| Compound | Symmetry | Case | Method | Remark | Result |
|---|---|---|---|---|---|
| diamond cubic Si | Fd-3m | Zn on Si's site next to a vacancy of Si, charge -1, spin 1/2, about Cs symmetry, nucleus: Si with 3 Si at 2.36 to 2.39 Å and 1 Zn at 2.78 Å, with the most spin | r²SCAN on HSE06 geometries | - | spin density integrated over the atom's Voronoi cell 0.196 electrons |
| monoclinic HfO2 | - | molybdenum substituting for hafnium, charge -3, spin 1/2, about C1 symmetry, nucleus: Hf with 7 O at 1.99 to 2.29 Å, 3.89 Å from the atom with the most spin | PBEsol on HSE06 geometries | this charge is never the stable one | spin density integrated over the atom's Voronoi cell 0.002 electrons |
| sinoite (Si2N2O) | - | vacancy–aluminum defect pair (V_O–Al_Si), charge 0, spin 1/2, about C1 symmetry, nucleus: Si with 1 O at 1.62 Å and 3 N at 1.72 to 1.74 Å, 3.02 Å from the atom with the most spin | PBEsol on HSE06 geometries | this charge is never the stable one | spin density integrated over the atom's Voronoi cell 0.007 electrons |
| 4H-SiC | - | oxygen–boron defect pair (O_C–B_Si), 4H polytype, charge 0, spin 1/2, on the hexagonal site of C and the quasi-cubic site of Si, about Cs symmetry, nucleus: Si with 4 C at 1.88 to 1.90 Å, 3.06 Å from the atom with the most spin, mean of 2 alike | r²SCAN on HSE06 geometries | - | spin density integrated over the atom's Voronoi cell 0.022 electrons |
| β-Si3N4 | - | manganese substituting for silicon, charge -1, spin 2, about Cs symmetry, nucleus: Si with 4 N at 1.69 to 1.74 Å, 3.04 Å from the atom with the most spin | DD-PBE0 on HSE06 geometries | - | spin density integrated over the atom's Voronoi cell 0.013 electrons |
| rutile SnO2 | - | tin monovacancy, charge -2, spin 1, about Ci symmetry, nucleus: Sn with 6 O at 1.97 to 2.11 Å, 3.41 Å from the atom with the most spin, mean of 2 alike | DD-PBE0 on HSE06 geometries | this charge is never the stable one | spin density integrated over the atom's Voronoi cell 0.000 electrons |
| quartz (SiO2) | #154 | vacancy–carbon defect pair (V_Si–C_Si), charge -3, spin 1/2, about C1 symmetry, nucleus: Si with 4 O at 1.58 to 1.65 Å, 3.59 Å from the atom with the most spin | HSE06 | HSE06, which gave the structure, may spread the hole too far | spin density integrated over the atom's Voronoi cell 0.013 electrons; l = 0 projected spin population in the atom's PAW sphere 0.003 electrons; atomic p spin population ρp (PAW sphere) 0.006 electrons; d-orbital spin population in the atom's PAW sphere 0.007 electrons |
| ordered Hf0.5Zr0.5O2 | #7 | vacancy–aluminum defect pair (V_O–Al_Zr), polar orthorhombic phase, Hf and Zr in alternate (001) planes, charge +2, spin 1/2, on the O site with 2 Hf and 2 Zr at a mean 2.19 Å, about C1 symmetry, nucleus: Hf with 7 O at 2.02 to 2.34 Å, 2.34 Å from the atom with the most spin | HSE06 | - | spin density integrated over the atom's Voronoi cell -0.006 electrons; d-orbital spin population in the atom's PAW sphere -0.005 electrons |
| C | Fd-3m | O on C's site next to a vacancy of C, charge -1, spin 3/2, about Cs symmetry, nucleus: C with 4 C at 1.53 to 1.55 Å, 6.6 Å from the atom with the most spin | r²SCAN on HSE06 geometries | the ground state is unsure | spin density integrated over the atom's Voronoi cell 0.031 electrons |
| zinc-blende Si0.5Ge0.5 | - | vacancy–carbon defect pair (V_Si–C_Si), an ordered alloy, charge -1, spin 1/2, about Cs symmetry, nucleus: Si with 4 Ge at 2.39 to 2.50 Å, 4.29 Å from the atom with the most spin, mean of 2 alike | PBEsol on HSE06 geometries | the ground state is unsure; may be spin-contaminated | spin density integrated over the atom's Voronoi cell 0.007 electrons |